Simulation summary

[r2SCAN] Au (gold) (space group P4_132): magnetization M = 0.00 μB per atom
[r2SCAN] Sc5TiB8O2 (space group P2/m): magnetization M = 0.00 μB per atom
[HSE06] PbTh7O16 (space group Fm-3m): magnetization M = 0.00 μB per atom
[r2SCAN] Ta9Fe11Sb10 (space group P-4m2) (remark: the magnetic order is undecided): magnetization M = 0.10 μB per atom
[r2SCAN] CaNd3Sc4Te8 (space group P-3m1) (remark: 4f moments left out): magnetization M = 0.00 μB per atom
[r2SCAN+U] VOCl (vanadium(III) oxychloride) (space group I4/m) (remark: the magnetic order is undecided): magnetization M = 0.67 μB per atom
[r2SCAN+rVV10] Na2Mg3F8 (space group C2/m): magnetization M = 0.00 μB per atom
[r2SCAN] Ti5Sn2H8 (space group Cmmm): magnetization M = 0.00 μB per atom
[r2SCAN] LiAg3Si2P4 (space group C2): magnetization M = 0.00 μB per atom
[r2SCAN+rVV10] Ta3N4 (space group I4/mmm): magnetization M = 0.00 μB per atom
[r2SCANh] BeThO3 (space group Pm-3m): magnetization M = 0.00 μB per atom
[r2SCAN] Ti2NbWC4 (space group P2/m): magnetization M = 0.00 μB per atom